At the r²SCAN level, Sr2PdZnGa2 (space group Ibam) shows a 4d orbital population per Pd atom (occupied states) of 9.4, a centroid of the occupied Pd 4d PDOS (EF = 0) of -3.13 eV, a 3d orbital population per Zn atom (occupied states) of 10, a centroid of the occupied Zn 3d PDOS (EF = 0) of -7.38 eV, a 4s orbital population per Ga atom (occupied states) of 1.5 and a centroid of the occupied Ga 4s PDOS (EF = 0) of -6.10 eV.
At the r²SCAN level, Sr4Pd2Pt (space group R-3m) shows a 4d orbital population per Pd atom (occupied states) of 9.7, a centroid of the occupied Pd 4d PDOS (EF = 0) of -2.62 eV, a 5d orbital population per Pt atom (occupied states) of 9.5 and a centroid of the occupied Pt 5d PDOS (EF = 0) of -2.67 eV.
At the r²SCAN+rVV10 level, C12H17N3O2 (space group P-1) shows a 2p orbital population per C atom (occupied states) of 2.7, a VBM-referenced center of mass of the occupied C 2p partial DOS of -4.91 eV, a 1s orbital population per H atom (occupied states) of 0.6, a VBM-referenced center of mass of the occupied H 1s partial DOS of -5.49 eV, a 2p orbital population per O atom (occupied states) of 4.7 and a VBM-referenced center of mass of the occupied O 2p partial DOS of -3.78 eV.
According to r²SCAN+rVV10, Nb3PoCl7 (space group P63mc) has a 4d orbital population per Nb atom (occupied states) of 3.9, a VBM-referenced center of mass of the occupied Nb 4d partial DOS of -2.63 eV, a 6p orbital population per Po atom (occupied states) of 3.9, a VBM-referenced center of mass of the occupied Po 6p partial DOS of -1.78 eV, a 3p orbital population per Cl atom (occupied states) of 5.3 and a VBM-referenced center of mass of the occupied Cl 3p partial DOS of -4.38 eV.